| crystal | symmetry | case | theory | remark | result |
|---|---|---|---|---|---|
| B1 barium telluride | - | neutral vacancy on the Ba sublattice (V_{Ba}), 32-atom cell, Te-rich | AM05 | doubtful: it includes the strain energy of another functional's geometry | defect formation enthalpy ΔH_f 2.3 eV |
| InAlPSb | R3m | (11-20) surface, 4.2 Å film | DFT-LDA | - | CBM depth below vacuum 3.9 eV |